When SrNi2In3 (space group P6/mmm) is calculated with PBEsol, the resistivity–mean free path product in the basal plane is 12.14 10⁻¹⁶ Ω m², the product of resistivity and electron mean free path along the c direction is 9.339 10⁻¹⁶ Ω m², the ν_VRH is 0.305, the isotropic aggregate VP is 4.089 km s⁻¹, the transverse sound velocity vt of the polycrystalline aggregate is 2.167 km s⁻¹ and the Debye characteristic temperature from elastic data is 263.1 K.
When Ga3Al2N3Sb2 (space group R3m) is calculated with PET-OMAD-S (machine-learned potential) (remark: without LO-TO splitting), the highest Γ-point phonon frequency is 710 cm^-1.
When CuCdInS₃ (space group Cm) is calculated with TASK, the average electron effective mass is 0.18 m_0.
When InB₃P₂Sb₂ (space group Cmm2) is calculated with PBEsol, the cell volume per atom is 18.3 Å³ per atom.